Computed values

Formula & System & Theory & Remark & Result \\
\hline
free pair of neutral lithium and silver atoms & lowest electronic state found, relative to the separated-atom limit & scalar-relativistic CCSD(T) & not checked against measurements & interatomic potential energy U(r) at r = 0.1 Å 9486.2 eV; interatomic potential energy U(r) at r = 0.125 Å 6532.9 eV; interatomic potential energy U(r) at r = 0.15 Å 4738.5 eV; interatomic potential energy U(r) at r = 0.2 Å 2798.9 eV; interatomic potential energy U(r) at r = 0.25 Å 1813.3 eV; interatomic potential energy U(r) at r = 0.3 Å 1215.7 eV \\
free pair of neutral calcium and xenon atoms & lowest electronic state found, relative to the separated-atom limit & scalar-relativistic ωB97M-V & not checked against measurements & interatomic potential energy U(r) at r = 1.2 Å 97.36 eV; interatomic potential energy U(r) at r = 1.3 Å 70.11 eV; interatomic potential energy U(r) at r = 1.4 Å 51.43 eV; interatomic potential energy U(r) at r = 1.5 Å 37.53 eV; interatomic potential energy U(r) at r = 1.6 Å 27.36 eV; interatomic potential energy U(r) at r = 1.8 Å 14.72 eV \\
free pair of neutral silicon and rhodium atoms & lowest electronic state found, relative to the separated-atom limit & scalar-relativistic ωB97M-V & not checked against measurements & interatomic potential energy U(r) at r = 1.1 Å 57.64 eV; interatomic potential energy U(r) at r = 1.2 Å 33.78 eV; interatomic potential energy U(r) at r = 1.3 Å 19.00 eV; interatomic potential energy U(r) at r = 1.4 Å 9.765 eV; interatomic potential energy U(r) at r = 1.5 Å 3.953 eV; interatomic potential energy U(r) at r = 1.6 Å 0.325 eV \\
an isolated pair of neutral Al and V atoms & lowest electronic state found, relative to the separate atoms & scalar-relativistic ωB97M-V & not checked against measurements & interatomic potential energy U(r) at r = 0.45 Å 878.7 eV; interatomic potential energy U(r) at r = 0.5 Å 647.7 eV; interatomic potential energy U(r) at r = 0.6 Å 381.3 eV; interatomic potential energy U(r) at r = 0.7 Å 244.8 eV; interatomic potential energy U(r) at r = 0.8 Å 163.3 eV; interatomic potential energy U(r) at r = 0.9 Å 106.4 eV \\
free pair of neutral gallium and cadmium atoms & lowest electronic state found, relative to the separated-atom limit & scalar-relativistic PBE0 & not checked against measurements & interatomic potential energy U(r) at r = 1.3 Å 43.67 eV; interatomic potential energy U(r) at r = 1.4 Å 28.52 eV; interatomic potential energy U(r) at r = 1.5 Å 18.76 eV; interatomic potential energy U(r) at r = 1.6 Å 12.35 eV; interatomic potential energy U(r) at r = 1.8 Å 5.313 eV; interatomic potential energy U(r) at r = 2 Å 2.126 eV \\
free pair of neutral ruthenium and silver atoms & lowest electronic state found, relative to the separated-atom limit & scalar-relativistic CCSD(T) & not checked against measurements & interatomic potential energy U(r) at r = 1.6 Å 14.98 eV; interatomic potential energy U(r) at r = 1.8 Å 5.616 eV; interatomic potential energy U(r) at r = 2 Å 1.208 eV; interatomic potential energy U(r) at r = 2.2 Å -0.689 eV; interatomic potential energy U(r) at r = 2.4 Å -1.395 eV \\
free pair of neutral neon and sodium atoms & lowest electronic state found, relative to the separated-atom limit & scalar-relativistic CCSD(T) & not checked against measurements & interatomic potential energy U(r) at r = 0.1 Å 8369.0 eV; interatomic potential energy U(r) at r = 0.125 Å 5875.7 eV; interatomic potential energy U(r) at r = 0.15 Å 4343.2 eV; interatomic potential energy U(r) at r = 0.2 Å 2630.1 eV; interatomic potential energy U(r) at r = 0.25 Å 1712.3 eV; interatomic potential energy U(r) at r = 0.3 Å 1148.8 eV \\
free pair of neutral manganese and strontium atoms & lowest electronic state found, relative to the separated-atom limit & scalar-relativistic MP2 & not checked against measurements & interatomic potential energy U(r) at r = 1.6 Å 7.341 eV; interatomic potential energy U(r) at r = 2.8 Å 1.262 eV; interatomic potential energy U(r) at r = 3 Å 0.553 eV \\